Simulation summary

compound, case, method, remark, quadrupole coupling C_Q of ⁶⁷Zn [MHz], field-gradient asymmetry η
amorphous form of InGaZnO4, "Zn atom (neighbours O at 1.92, 1.93 and 2.01 Å; H at 1.66 Å; nearest metal Zn at 2.93 Å; 1.66 Å from the defect) at interstitial H (charge -1; as H on metal; nearest metals Zn at 1.7 Å, Zn at 1.7 Å, Ga at 2.8 Å, Zn at 3.4 Å and Ga at 3.5 Å)", HSE06 on r²SCAN geometries, such values missed their lab check; a learned potential made the glass; usually not the lowest form at this charge; includes a lasting rearrangement of the glass, 10.7, 0.69